First-principles data

Task: estimate the Meep, on r2SCAN result for orthorhombic BaSi [Cmcm] (gap: HSE06, wavelength: 260, period: 100, width: 30, height: 150).
Answer: wire-grid polarization extinction ratio (PER) at 260 nm 23.7 dB and TM transmittance of the wire grid at 260 nm 48 %